rVV10 gives C16H6S6 in C2/c (at 1.5 GPa) (remark: doubtful) an electron effective mass of 2.37 electron masses.

PBEsol predicts that Cs2SiH6 in Fm-3m, no. 225 (uniaxial strain ε = -1% along [001]) has a volume of 16.0 Å³ per atom.